DFT results

[DFT (PBE)] CaMgSi (space group Pnma): lowest zone-center optical phonon frequency (negative if imaginary) = 118.9 cm⁻¹